First-principles data

Within r²SCAN, an O atom (bonded to 1 Ga and 3 Zn; 2.82 Å from the defect) at an O vacancy holding one H (charge -1; as H on metal; the missing O was bonded to 2 In and 2 Zn; nearest metals Zn at 2.1 Å, In at 2.2 Å, In at 2.3 Å, Zn at 2.3 Å and Ga at 3.4 Å) in low-density amorphous structure of InGaZnO4 at 5.24 grams per cubic centimetre (remark: not checked against measurements; a learned potential made the glass; it may ionize in a larger cell; metals trap two of the electrons, and in HSE06 such forms are almost never as stable as charge +1; without the cell's charged background, about 0.2 eV higher per unit of positive charge; with the core hole its sign may differ) is found to have an initial-state oxygen 1s core-electron binding energy minus its mean value in the film without defects of 0.04 eV and an initial-state O 1s core-level binding energy shift relative to the same atom in the defect-free structure of 0.03 eV.